Calculated properties

Formula  Symmetry  Case  Theory  Remark  Result
monoclinic LaVO4  -  substitutional chromium impurity at the vanadium site (Cr_V)  HSE06 hybrid DFT  -  (+/0) donor level above the valence band 2.46 eV; (+/0) donor level below the conduction band 2.69 eV; (0/-) acceptor level above the valence band 3.09 eV; (0/-) acceptor level below the conduction band 2.06 eV
Sr7GeN6  Pbcn  substitutional antimony impurity at the germanium site (Sb_Ge)  DD-RSH-CAM  -  (+/0) donor level above the valence band 2.50 eV; (+/0) donor level below the conduction band 0.01 eV
CdAlAsSe  R3m  substitutional oxygen impurity at the arsenic site (O_As)  HSE06 hybrid DFT  -  (+/-) transition level above the valence band 1.20 eV; (+/-) transition level below the conduction band 0.80 eV
ScSbSe3  R3m  antisite antimony on the selenium sublattice (Sb_Se), site 3a at 0 0 0.82  HSE06 hybrid DFT  -  (0/-) acceptor level above the valence band 0.01 eV; (0/-) acceptor level below the conduction band 1.23 eV
brookite (TiO2)  -  substitutional nitrogen impurity at the oxygen site (N_O), site 8c at 0.18 0.51 0.35  HSE06 hybrid DFT  further charges may be stable  (3+/-) transition level above the valence band 1.91 eV; (3+/-) transition level below the conduction band 1.96 eV
strontium vanadium oxide (Sr2V2O7)  C2/m  strontium vacancy (Vac_Sr)  r2SCAN with HSE06 band edges  -  (-/2-) double acceptor level above the valence band 1.61 eV; (-/2-) double acceptor level below the conduction band 3.28 eV
K4B10O15(OH)4  C2/c  oxygen vacancy (V_O), site 8f at 0.02 0.21 0.63  DD-RSH-CAM  further charges may be stable  (2+/0) transition level above the valence band 6.26 eV; (2+/0) transition level below the conduction band 3.76 eV
baddeleyite-type HfO2  -  indium–indium defect pair (In_Hf–In_Hf)  r2SCAN meta-GGA  -  (0/2-) transition level above the valence band 0.44 eV